Calculated properties

At the HSE06 on r2SCAN geometries level, an In atom (bonded to 5 O; 3.38 Å from the defect) at an O vacancy (charge +2; the missing O was bonded to 1 Ga and 2 Zn; nearest metals Zn at 1.9 Å, Ga at 2.1 Å, Zn at 2.6 Å, Zn at 2.8 Å and Zn at 3.3 Å) in amorphous InGaZnO4 (remark: such values missed their lab check, which had only other elements; a learned potential made the glass) shows a quadrupole coupling C_Q of ¹¹⁵In of -181 MHz.